Calculated properties

We ran DFT (PBEsol) on the [010] step on the (100) surface of Rh (Fm-3m, no. 225) (unreconstructed, one layer high) (remark: not checked against measurements; not resolved from the numerical error) and found that its prefactor A of the repulsive energy per unit length A/w² between steps a distance w apart is 116 meV Å.
We ran r2SCAN+rVV10 on rescaled PBEsol geometries on the [1-11] step on the (110) surface of AlRu (Pm-3m, no. 221) (unreconstructed, one layer high) (remark: not checked against measurements; run without spin, though a magnetic state lies lower; not resolved from the numerical error) and found that its prefactor A of the repulsive energy per unit length A/w² between steps a distance w apart is -170 meV Å.
We ran DFT (PBEsol) on the step along [1-11] on the (110) surface of NiAl (Pm-3m) (unreconstructed, one layer high) (remark: not checked against measurements; fitted to a few narrow terraces) and found that its prefactor A of the repulsive energy per unit length A/w² between steps a distance w apart is 340 meV Å.
When the [010] step on the (100) surface of Al (Fm-3m, no. 225) (unreconstructed, one layer high) is calculated with r2SCAN+rVV10 on rescaled PBEsol geometries (remark: not checked against measurements; not converged with the slab's thickness or the k-mesh; not resolved from the numerical error), the prefactor A of the repulsive energy per unit length A/w² between steps a distance w apart is -289 meV Å.